First-principles data

TiSi2 (space group Cmmm), (151) surface / r²SCAN / surface energy per unit area 1.31 J m-2
orthorhombic BiY2O2 (space group #64), (311) face / r²SCAN / surface energy per unit area 0.92 J m-2
orthorhombic Hg4Pd5Y (space group #65), (010) face / r²SCAN / surface energy per unit area 0.37 J m-2
cubic Dy2Ge2O7 (space group #227), (331) face / r²SCAN (remark: may be polar) / surface energy per unit area 1.59 J m-2
B5CN4 (space group Pmma), (101) surface / r²SCAN / surface energy per unit area 3.11 J m-2
Ag8NbP7N16 (space group C2), (100) surface / r²SCAN / surface energy per unit area 1.71 J m-2
monoclinic SnCaCs2Br6 (space group #14), (100) face / r²SCAN+rVV10 / surface energy per unit area 0.20 J m-2
monoclinic Sn2GeO6 (space group #14), (10-2) face / r²SCAN+rVV10 / surface energy per unit area 1.58 J m-2
NiIrGe2 (space group Pmc21), (010) surface, no spin / r²SCAN+rVV10 / surface energy per unit area 2.05 J m-2
orthorhombic Th5Mn2Ni2N9 (space group #71), (019) face / r²SCAN+rVV10 / surface energy per unit area 1.81 J m-2
tetragonal Al2NiLi (space group #123), (001) face, non-spin-polarized / r²SCAN / surface energy per unit area 1.07 J m-2
orthorhombic Al2ScLuO6 (space group #26), (211) face / r²SCAN / surface energy per unit area 1.71 J m-2
NaZr2Nb2Ge2O (space group P4/nmm), (001) surface / GGA-PBEsol / surface energy per unit area 0.46 J m-2
monoclinic SnZn3PN5 (space group #4), (10-2) face / r²SCAN+rVV10 / surface energy per unit area 1.65 J m-2
orthorhombic ordered Ta0.75Nb0.25As (space group #25), (112) face / r²SCAN / surface energy per unit area 1.98 J m-2
trigonal HgSb2O6 (space group #162), (0001) face / r²SCAN+rVV10 / surface energy per unit area 0.74 J m-2